DFT results

formula  space group  case  functional  remark  total spin moment per cell [μB]  highest spin moment of any atom [μB]
YSc₅In₂N₈  R3m  substitutional Si on the N site (SiN) (site 7 of 8), substituted fraction x = 1/24  r2SCAN  -  1  0.180
In₂Ga₃AlP₆  P1  neutral vacancy on the In sublattice (VIn) (site 1 of 2), 24-site supercell  PBE+D3  doubtful  0.441  0.318